First-principles data

Formula  Symmetry  Method  Remark  Result
SnRuNb  F4̄3m, No. 216  r2SCAN with the coupling to phonons  -  r2SCAN Sommerfeld coefficient 27.38 mJ/(mol K²)
Cd₇Sr₆K₂Ge₃₉(31̄2̄1) surface  R3, No. 146  r2SCAN+rVV10  may be polar  E_surf 0.8 J/m2